Computed values

1. ordered Mg<sub>0.5</sub>Zn<sub>0.5</sub>Cl<sub>2</sub> in P2/m, freestanding sheet, 2 layers: PBE+D3 ionization potential (IP) 7.89 eV